Simulation summary

r²SCAN run on Bi2 S5 Sr2 in Pnma, #62 finished: bulk elastic modulus = 47 GPa
the study of adsorption in HSE06+D4 (starting from r2SCAN's structures) run on SrCa4O5 in C2/m, (31-2) surface finished: HSE06-D4 Ead of F = 0.911 eV
r²SCAN run on Mg3HgO4 in Pmn21, (110) surface finished: surface formation energy = 1.2 J m⁻²
r2SCAN+U run on Gd1 Ni1 O2 in C2/m, #12 finished: calculated minimum direct energy gap = 2.36 eV
r2SCAN+rVV10 run on As2 Sc7 Te2 in Imm2, #44 finished: net spin moment = 0.0 μB/atom
HSE run on Ca2Nb2O7 in Fd-3m finished: calculated minimum direct energy gap = 2.93 eV
r²SCAN run on Dy3 Gd1 Ni4 in Pm, #6 finished: spin polarization of the current (negative for minority spin) = 3 %, lowest Drude plasma frequency in any crystal direction = 2.80 eV, maximum plasma frequency over all directions = 3.76 eV, resistivity–mean free path product = 16.2 10⁻¹⁶ Ω m², ρ × λ (best axis) = 13.8 10⁻¹⁶ Ω m², ρ0λ along the worst transport axis = 23.0 10⁻¹⁶ Ω m²
r2SCAN+rVV10 run on Bi5 In5 Sn2 in C2/m, #12, (1 1 -2) surface finished: work function φ = 4.1 eV
r2SCAN+rVV10 run on Rh1 Sb1 in Pnma, #62 finished: heat of formation = -0.5 eV atom⁻¹
r²SCAN run on Nb4 O5 in P42/nmc, #137, sulfur at an interstitial site finished: volume change on inserting one S atom = 19.0 Å3, net spin moment change of the simulation cell after inserting one sulfur atom = 0.46 μ_B
r²SCAN run on GaAl31N32 in P-43m finished: net spin moment = 0.0 μB/atom
HSE run on chalcopyrite CaGeN2 finished: calculated minimum direct energy gap = 4.04 eV, calculated E_gap with SO coupling = 4.04 eV
r2SCAN+U run on orthorhombic BiCrO3 finished: elongation of the Wulff shape = 1.03, equilibrium morphology flatness = 1.02, largest {hkl} Wulff area fraction = 23 %, weighted surface energy of the Wulff shape = 1.22 J m⁻², formation energy at a particle size of 5 nm = -1.742 eV atom⁻¹, particle sphericity from the Wulff construction = 0.953
DD-r2SCANH with spin-orbit coupling run on Ba2 O7 Ta2 in Cmcm, #63 finished: calculated energy gap = 5.2 eV
r2SCAN+rVV10 run on Ag1 Hg2 In1 Te4 in I-42m, #121, (1 0 2) surface finished: surface formation energy = 0.3 J m⁻²
r2SCAN+D4 run on GeTe in Cmcm, (110) surface finished: surface formation energy = 0.2 J m⁻²
G₀W₀@r2SCAN (with r2SCAN's spin-orbit coupling added) run on Na2MgHfO4 in P2/m finished: calculated min. direct gap (G0W0, incl. SOC) = 6.86 eV, calculated Eg,dir − Eg (G0W0+SOC) = 0.00 eV
r²SCAN run on B2 Fe4 Mn1 P1 in I4/mcm, #140 finished: calculated energy gap = 0.0 eV
HSE run on Bi1 I1 O1 in P4/nmm, #129 finished: net spin moment = 0.0 μB/atom
r²SCAN run on Bi2 Ca1 Te4 in R-3m, #166, (0001) surface finished: surface formation energy = 0.0 J m⁻²
r2SCAN+rVV10 run on alpha-GaGeTe finished: shear modulus = 23 GPa, elastic modulus (E) = 56 GPa
r2SCANh run on In5 Lu6 O18 Sb1 in P1, #1 finished: calculated energy gap = 2.0 eV
r²SCAN run on W in Im-3m finished: bulk elastic modulus = 321 GPa [lab value: bulk modulus = 323.2 GPa (bcc)]
r2SCAN+rVV10 run on Na2Pb3Br8 in C2/m, (111) surface finished: surface formation energy = 0.2 J m⁻²